Formula	System	Theory	Result
monoclinic P21/c HfO2 with 1.56% anion-site C doping and 1.56% of O sites vacant for charge compensation	stress-free, Hf32CO62 cell	r²SCAN+rVV10	effective coordination number of Hf 6.6; mean bond length of Hf 2.126 Å; effective coordination number of O 3.4; mean bond length of O 2.127 Å; effective coordination number of C 3.9; mean bond length of C 2.139 Å
N-doped Pca2₁ HfO2 with N substituting on 3.12% of the anion sublattice and compensating O vacancies on 1.56% of O sites	clamped to the polar phase's (111) plane at +2% biaxial strain, in its own lowest orientation, Hf32O61N2 cell	r²SCAN+rVV10	effective coordination number of Hf 6.6; mean bond length of Hf 2.141 Å; effective coordination number of O 3.4; mean bond length of O 2.142 Å; effective coordination number of N 3.8; mean bond length of N 2.127 Å
monoclinic (P21/c) HfO2 with Se on 3.12% of the anion sites	stress-free, Hf32O62Se2 cell	r²SCAN+rVV10	effective coordination number of Hf 6.6; mean bond length of Hf 2.137 Å; effective coordination number of O 3.4; mean bond length of O 2.135 Å; effective coordination number of Se 3.4; mean bond length of Se 2.562 Å